When orthorhombic Ca2In3 intermetallic (Fdd2, orthorhombic) is calculated with r²SCAN+SOC, the D(E) averaged from about 0.4 eV below to about 0.4 eV above EF is 0.430 states/eV per atom.
When triclinic Al5As5ScSe (P1, triclinic) is calculated with PBEsol, the vt (polycrystal) is 3.236 km s⁻¹ and the Debye temperature from elastic constants is 404.4 K.
When the (101) surface plane of tetragonal NbAu4 intermetallic (I4/m, tetragonal) (10.5 Å slab) is calculated with r²SCAN, the average nearest-neighbor distance ⟨dNN⟩ is 2.771 angstrom, the vertical distance between the film's topmost and bottommost nuclei is 9.646 angstrom and the minimum nearest-neighbour distance is 2.713 angstrom.
When tetragonal V5Rh4Pd intermetallic (P4/mmm, tetragonal) is calculated with HSE06 (remark: doubtful: the k-mesh, or the interpolation on it, may be too coarse), the D(E) averaged from about 0.4 eV below to about 0.4 eV above EF is 0.781 states/eV per atom.